* K4CoO4 in #137: r²SCAN+U spacing between the uppermost valence band and the next one of like spin 0.00 eV
* BaCr4S7 in #14: DFT (r2SCAN) net magnetic moment μ 0.00 Bohr magnetons per atom